crystal  space group  method  remark  top optical phonon [cm⁻¹]
IrTi3  Fm-3m, #225  HSE12s  without LO-TO splitting  232
Au2MoPd2  P-3m1, #164  SevenNet-l3i5 (machine-learned potential)  without LO-TO splitting  207